Calculated properties

With rev-vdW-DF2, we obtain for the band of the bend of OH bonded to Hf and Si (one mode per cell) at the reacting site after the step O-HfCl3* + H → O-HfCl2* + HCl (earlier: HfCl4 binds at O-H and loses Cl as HCl) on SiO₂(101) (α-cristobalite, 4.9 single silanols/nm²) (lateral cell size 1.6 nm²) (remark: such values missed their lab check in r2SCAN+rVV10; the product may have lower forms) a harmonic wavenumber of 1076 1/cm.